DFT results

α-cristobalite SiO2(101) with 4.9 single silanols per nm², band of the Si-O stretch of OH bonded to Mo and Si (mixed with the bend of OH bonded to Si; motion of the slab's own bonds; 2 modes per cell) at the reacting site after the step Mo(CO)6 → Mo(CO)5* + CO, 1.6 nm² cell
functional: PBEsol
remark: such values missed their lab check in r2SCAN+rVV10; the product may have lower forms
intensity-weighted mean harmonic frequency: 870 1/cm

outward O diffusion step at the RuAl(110) surface terminated by Al and Ru, 5.3 O/nm² adlayer (4 per cell), initial state: weakest-bound atom at its most stable site up to 2.15 Å deep, final state: at its most stable surface site, others adsorbed throughout
functional: RPBE on rescaled rev-vdW-DF2 geometries
remark: not checked against measurements
overall barrier height excluding zero-point energy: 0.00 eV

reaction TiCpCl3(g) + 17/3 SiH2Cl2(g) → TiSi2(s) + 5/3 CH3CCH(g) + 11/3 SiCl2(g) + 4/3 H2(g) + 7 HCl(g)
functional: r2SCAN+rVV10//rev-vdW-DF2
remark: this method missed its lab check, putting depositions too far uphill
electronic energy of reaction: 14.99 eV
free energy change of the reaction at 200 °C, 1 bar of each gas: 9.86 eV
free energy change of the reaction at 300 °C, 1 bar of each gas: 8.87 eV
free energy change of the reaction at 400 °C, 1 bar of each gas: 7.88 eV

gas-phase ion-pair formation e⁻ + Sc(tBu)Cl2 → ScCl2⁻ + tBu⁺ + e⁻
functional: B2GP-PLYP-D3(BJ)//ωB97X-D3(BJ)
remark: not checked against measurements
Eth (thermochemical, 0 K): 7.88 eV